## Ru(10-15) with adsorbed CH2C(CH)CH2
r2SCAN+rVV10//rev-vdW-DF2 results
remark: the same calculation in rev-vdW-DF2 missed its lab check
formation energy referenced to gas-phase CH4 and H2: 2.43 eV

## N_O in amorphous In-Zn oxide (In:Zn = 1:3), O site originally coordinated by three Zn (1.93, 2.02, 2.03 Å) and one In (2.11 Å), E_F at the CBM, referenced to ½N2 and ½O2
DD-PBE0 results
remark: a learned potential made the glass; not checked against measurements, and a related check on crystals missed; one site in one model
defect formation energy, q = +1: 5.33 eV
defect formation energy, q = -1: 3.36 eV

## H adatom on Mo(110) precovered with 14.3 Si atoms per nm², in-plane cell area 1.75 nm²
optB88-vdW//rev-vdW-DF2 results
remark: the same calculation in rev-vdW-DF2 missed its lab check on clean surfaces; the surface itself rearranges
H2(g)-referenced formation energy: -0.45 eV

## interstitial Cl in amorphous InGaZnO4 of low density (5.24 g/cm³), at a site where it rests at charge -1 as a chloride ion, with Cl bonded to Zn at 2.47 Å, In at 2.64 Å, In at 2.71 Å, Fermi level at the conduction band minimum, against ½Cl2
r²SCAN results
remark: a learned potential made the glass; not checked against measurements; one site in one model
defect formation energy, q = -1: -1.56 eV